DFT results

| formula | symmetry | system | method | result |
|---|---|---|---|---|
| PdMg2 | No. 141 | neutral Mg monovacancy (6-fold site), 48-atom supercell | r²SCAN | average DOS within approximately ±0.4 eV of the Fermi level 0.372 states/eV per atom |
| Sn2Ru | No. 140 | Fe substitutional on Ru, 1-in-8 replacement | optPBE-vdW | average DOS within approximately ±0.4 eV of the Fermi level 0.646 states/eV per atom; spin polarisation of the electronic states near the Fermi level -10.26 %; M_tot per cell 2.417 Bohr magnetons; largest on-site spin moment 2.182 Bohr magnetons |
| V4TaSi | No. 65 | - | r²SCAN | average DOS within approximately ±0.4 eV of the Fermi level 0.970 states/eV per atom; ΔH_mix relative to V5Si (Cmmm) and Ta5Si (Cmmm) 70.11 meV per atom |
| Y6As5Bi | No. 12 | - | HSE | average DOS within approximately ±0.4 eV of the Fermi level 0.080 states/eV per atom |
| Al2AuZr | No. 123 | neutral Al-on-Au antisite, 32-atom supercell | HSE | average DOS within approximately ±0.4 eV of the Fermi level 0.301 states/eV per atom |
| In3Se2S2 | No. 160 | neutral native In interstitial, 28-atom supercell | r2SCAN+rVV10 | average DOS within approximately ±0.4 eV of the Fermi level 0.180 states/eV per atom |
| LaIr2Al3 | Cmcm | neutral Al-on-La antisite, 24-atom cell | r2SCAN+SOC | average DOS within approximately ±0.4 eV of the Fermi level 0.425 states/eV per atom |
| Fe8NbMg3 | No. 8 | - | HSEsol | average DOS within approximately ±0.4 eV of the Fermi level 0.513 states/eV per atom; spin polarisation of the electronic states near the Fermi level -34.88 %; largest on-site spin moment 2.969 Bohr magnetons |
| PtFeRuNb | No. 47 | neutral Nb-on-Ru antisite, 32-atom supercell | r²SCAN | average DOS within approximately ±0.4 eV of the Fermi level 0.628 states/eV per atom; spin polarisation of the electronic states near the Fermi level -28.71 %; M_tot per cell 19.89 Bohr magnetons; largest on-site spin moment 2.862 Bohr magnetons |
| Cu3Au-type SnNi3 | - | Zn substitutional on Sn, 1-in-8 replacement | DFT-LDA | average DOS within approximately ±0.4 eV of the Fermi level 1.047 states/eV per atom |
| In5Rh | No. 51 | Pb substitutional on In (site 2 of 4), 1-in-20 replacement | MS-B86bl | average DOS within approximately ±0.4 eV of the Fermi level 0.351 states/eV per atom |
| Ca5Ag2Al | Fmmm | - | HSE | average DOS within approximately ±0.4 eV of the Fermi level 0.532 states/eV per atom |
| Mg3YCu8 | Cm | neutral Mg-on-Cu antisite (site 4 of 4), 36-atom cell | r²SCAN | average DOS within approximately ±0.4 eV of the Fermi level 0.439 states/eV per atom |
| Cu2RhFe | No. 119 | Os substitutional on Fe, 1-in-8 replacement | r²SCAN | average DOS within approximately ±0.4 eV of the Fermi level 0.540 states/eV per atom; spin polarisation of the electronic states near the Fermi level -26.22 %; M_tot per cell 27.88 Bohr magnetons; largest on-site spin moment 3.352 Bohr magnetons |
| In2RuY6 | No. 189 | - | r²SCAN | average DOS within approximately ±0.4 eV of the Fermi level 1.110 states/eV per atom |
| PtTiSTe3 | No. 156 | N substitutional on S, 1-in-4 replacement | MS-B86bl | average DOS within approximately ±0.4 eV of the Fermi level 0.336 states/eV per atom; M_tot per cell 0.000 Bohr magnetons; largest on-site spin moment 0.000 Bohr magnetons |
| ZrHfCGe | No. 187 | Nb substitutional on Zr, 1-in-8 replacement | GGA-PBEsol | average DOS within approximately ±0.4 eV of the Fermi level 0.359 states/eV per atom |
| NiRhCa2Ge2 | No. 115 | neutral Ca monovacancy, 24-atom supercell | HSE | average DOS within approximately ±0.4 eV of the Fermi level 0.602 states/eV per atom |
| VTiO4 | No. 26 | neutral Ti monovacancy, 24-atom supercell | GGA-PBEsol | average DOS within approximately ±0.4 eV of the Fermi level 0.009 states/eV per atom; M_tot per cell 0.000 Bohr magnetons; largest on-site spin moment 0.000 Bohr magnetons |
| ordered Zr0.5Ti0.5Pd7 | No. 123 | neutral Ti-on-Pd antisite (site 3 of 5), 32-atom supercell | HISS | average DOS within approximately ±0.4 eV of the Fermi level 0.402 states/eV per atom |
| PtTi10Sb5 | No. 97 | - | HSEsol | average DOS within approximately ±0.4 eV of the Fermi level 0.530 states/eV per atom |
| Al5Ni2CoRu2 | No. 123 | Ir substitutional on Ru, 1-in-8 replacement | GGA-PBEsol | average DOS within approximately ±0.4 eV of the Fermi level 0.461 states/eV per atom; spin polarisation of the electronic states near the Fermi level 3.68 %; M_tot per cell 1.661 Bohr magnetons; largest on-site spin moment 0.471 Bohr magnetons |
| BiIn4Ag | No. 6 | - | DFT-LDA | average DOS within approximately ±0.4 eV of the Fermi level 0.417 states/eV per atom |
| Mo13Ta3 | No. 38 | - | HSE12s | average DOS within approximately ±0.4 eV of the Fermi level 0.406 states/eV per atom |
| CoCN2 | No. 194 | - | GGA-PBEsol | average DOS within approximately ±0.4 eV of the Fermi level 0.417 states/eV per atom |
| AuCuO2 | No. 194 | N substitutional on O, 1-in-16 replacement | HSE | average DOS within approximately ±0.4 eV of the Fermi level 0.161 states/eV per atom; spin polarisation of the electronic states near the Fermi level 1.84 %; M_tot per cell 13.44 Bohr magnetons; largest on-site spin moment 1.030 Bohr magnetons |
| GaZrSc2N | No. 123 | neutral native Zr interstitial, 30-atom supercell | SCAN | average DOS within approximately ±0.4 eV of the Fermi level 0.511 states/eV per atom |
| Co7IrSi8 | No. 146 | Mn substitutional on Co (site 3 of 3), 1-in-14 replacement | r2SCAN+rVV10 | average DOS within approximately ±0.4 eV of the Fermi level 0.471 states/eV per atom |
| PbMg2 | No. 225 | Au substitutional on Mg, 1-in-16 replacement | r²SCAN | average DOS within approximately ±0.4 eV of the Fermi level 0.157 states/eV per atom |
| rocksalt InTe | - | Zr substitutional on In, 1-in-16 replacement | r²SCAN | average DOS within approximately ±0.4 eV of the Fermi level 0.429 states/eV per atom |
| W2N | P63/mmc | - | r2SCAN+SOC | average DOS within approximately ±0.4 eV of the Fermi level 0.483 states/eV per atom |
| NiPt9Ta2 | No. 123 | neutral Pt-on-Ta antisite, 24-atom supercell | GGA-PBEsol | average DOS within approximately ±0.4 eV of the Fermi level 0.996 states/eV per atom; spin polarisation of the electronic states near the Fermi level -14.72 %; M_tot per cell 2.499 Bohr magnetons; largest on-site spin moment 0.824 Bohr magnetons |